Calculated properties

| Compound | Symmetry | Theory | Result |
|---|---|---|---|
| AuGdSnTe3 | Cmcm | r²SCAN+rVV10 | number of electrons in occupied 5d states per Gd atom 2.0; number of electrons in occupied 4f states per Gd atom 7.1; centroid of the occupied Gd 4f PDOS (E_VBM = 0) -5.72 eV; number of electrons in occupied 5d states per Au atom 9.7; centroid of the occupied Au 5d PDOS (E_VBM = 0) -4.52 eV; number of electrons in occupied 5s states per Sn atom 1.9 |
| Ba2Bi2Sn | Cmc21 | r²SCAN+rVV10 | number of electrons in occupied 5p states per Ba atom 6.0; centroid of the occupied Ba 5p PDOS (E_VBM = 0) -14.13 eV; number of electrons in occupied 5s states per Sn atom 1.7; centroid of the occupied Sn 5s PDOS (E_VBM = 0) -7.09 eV; number of electrons in occupied 5p states per Sn atom 2.7; number of electrons in occupied 6s states per Bi atom 1.8 |
| Ba6AuBi2I3 | C2/m | r²SCAN+rVV10 | number of electrons in occupied 6p states per Bi atom 5.0; centroid of the occupied Bi 6p PDOS (E_VBM = 0) -1.62 eV; number of electrons in occupied 5p states per I atom 5.7; centroid of the occupied I 5p PDOS (E_VBM = 0) -4.97 eV |
| Sc12Co5Bi | Immm | DFT (r2SCAN) | number of electrons in occupied 3d states per Sc atom 1.9; mean energy of the filled scandium 3d states measured from the Fermi level -1.48 eV; number of electrons in occupied 3d states per Co atom 8.0; mean energy of the filled cobalt 3d states measured from the Fermi level -1.91 eV; number of electrons in occupied 6s states per Bi atom 1.7; mean energy of the filled bismuth 6s states measured from the Fermi level -11.70 eV |